{"formula": "orthorhombic Mn₂Ni₅Si", "sg": "Pbam", "case": "neutral vacant manganese site (Va_Mn), 32-atom simulation cell", "xc": "PBEsol", "D(E) averaged from about 0.4 eV below to about 0.4 eV above E_F [states/eV per atom]": 0.595, "spin polarisation of the electronic states near the Fermi level [%]": 8.58, "net spin magnetization integrated over the cell [μB]": 32.47, "largest local magnetic moment (spin contribution) [μB]": 3.306}
{"formula": "monoclinic CaRuZn", "sg": "C2/m", "xc": "LDA", "D(E) averaged from about 0.4 eV below to about 0.4 eV above E_F [states/eV per atom]": 0.630}
{"formula": "tetragonal WMoRhAl₅", "sg": "P4/mmm", "case": "zinc atom occupying an aluminum lattice site (Zn_Al) (next to 6 Al, 2 Mo, 2 Rh and 2 W), sublattice concentration 1/20", "xc": "r²SCAN", "D(E) averaged from about 0.4 eV below to about 0.4 eV above E_F [states/eV per atom]": 0.604}
{"formula": "tetragonal La₂Ni₃IrGe₄", "sg": "P4mm", "case": "neutral vacant nickel site (Va_Ni) (4-fold site), 30-atom simulation cell", "xc": "HSE12", "D(E) averaged from about 0.4 eV below to about 0.4 eV above E_F [states/eV per atom]": 0.393}